Within PET-MAD-S 1.6 (machine-learned potential), In8AlGaP6Sb4 (C2) is found to have a volume of 28 Å³ per atom.